According to r2SCAN+rVV10, the reaction Ge-Ge + H2S → Ge-SH + H-Ge of one molecule with one Ge-Ge bond in GeSe glass (at one 2.5 Å bond picked for a low product and as typical, with the attacked Ge bonded to 3 Se and 1 Ge, and the leaving Ge to 4 Ge at angles of 82°, 107° and 112° to the bond, with the molecule beside it, before it reacts) (remark: a learned potential made the glass) has a Ge(attacked)–Ge(leaving) distance of 2.47 Å, an internuclear distance r between the attacked germanium and the sulfur of the attacking molecule of 3.24 Å, a distance d(S–H) between the molecule's S and the H being transferred of 1.35 Å and an internuclear distance r from the migrating H to the leaving-group Ge of 4.45 Å.